DFT results

According to AM05, Mo2Pt3Ag3 intermetallic in Amm2, #38 (remark: doubtful: it includes the strain energy of another functional's geometry) has a ΔH_f of 0.23 eV per atom.

At the r2SCAN+SOC level, HfZrSnC in P-3m1 shows a N(E) within ~0.2 eV of E_F of 0.364 states/eV per atom.

According to r²SCAN, K2Li2PtO4 in C2/m (+0.5% uniaxial strain along [001]) has a cell volume per atom of 12.1 Å^3/atom.

At the PET-OMAD-S (machine-learned potential) level, orthorhombic TiNiSi in Pnma, #62 shows a bulk modulus K of 172 GPa.